Simulation summary

Within PET-OMat-S+D3(BJ) (machine-learned potential), Hg4SSeTe2 [I-42m] (-2.4% uniaxial strain along [110]) is found to have an energy relative to the unstrained cell of 2.188 meV/atom and a uniaxial stress, positive in tension of -0.932 GPa.
SnSi2 [I41/amd] (-2.25% biaxial strain in the (001) plane, other dimensions held) was studied in PET-OMat-S (machine-learned potential), where its energy relative to the unstrained cell equals 12.38 meV/atom and its mean in-plane stress, positive in tension equals -3.669 GPa.
Within SOGGA, Hg2Cd4S3Se3 [P3m1] is found to have a lowest optical phonon at the zone centre (negative if imaginary) of 18.85 cm⁻¹.
Ga3N2As [P3m1] (+2% biaxial strain in the (10-10) plane, other dimensions held) was studied in PBEsol, where its lowest optical phonon at the zone centre (negative if imaginary) equals 41.16 cm⁻¹.